Calculations on a C atom (bonded to 2 C and N, and to Mo of the surface; C-C 1.41 to 1.45 Å, C-N 1.43 Å, C-surface Mo 2.47 Å) of intact adsorbed benzotriazole on clean Mo(110) (coverage 0.89 per nm²) with PBEsol ΔSCF on r²SCAN+rVV10 geometries (remark: not checked against measurements) yield a core-level C 1s binding-energy shift (relative to C bonded to N and 2 C in gaseous benzotriazole, 1.36, 1.39 and 1.41 Å from its heavy neighbours, after adding the adsorbate-free surface's work function) of -1.28 eV. With r2SCAN, we obtain for Co at the coherent twin boundary of a Σ3 (111)[1-10] symmetric tilt bicrystal of fcc Cu (substituting for Cu, 1.51 solute atoms per nm²) (remark: the solute's site lies off the boundary plane) a minimum Co-Cu distance of 2.53 angstrom, a Bader partial charge on the Co solute of 0.19 e, an expansion normal to the boundary relative to the clean boundary of 0.00 angstrom and a Co dopant magnetic moment of 1.84 μB. Calculations on an iridium-on-gallium substitution (Ir(Ga)) in wurtzite gallium mononitride (space group P63mc, no. 186) (net spin 1 μB at charge +1 and 2 μB at charge 0) with DD-r²SCAN (remark: such values missed their lab check) yield a relaxation energy in charge state +1, from the equilibrium geometry of charge state 0 of 0.65 eV, a Huang–Rhys factor on the q = +1 potential energy surface, starting from the q = 0 structure of 21, an effective phonon energy ħΩ in charge state +1, along the +1/0 configuration coordinate of 27 meV, a relaxation energy in charge state 0, from the equilibrium geometry of charge state +1 of 0.63 eV, a Huang–Rhys factor on the q = 0 potential energy surface, starting from the q = +1 structure of 20 and an effective phonon energy ħΩ in charge state 0, along the +1/0 configuration coordinate of 27 meV. Calculations on an isolated slab with 6 metal-atom layers built from bulk P21/c ZrO2 in the (100) orientation (with 1 HCl taken up on each face per 28 Å² cell) with r²SCAN+rVV10 (remark: the same calculation in HSE06 missed its lab check; sensitive to the arrangement of H; the k-mesh can miss a band edge) yield an ionization energy from the bulk VBM averaged over both surfaces of 8.69 eV.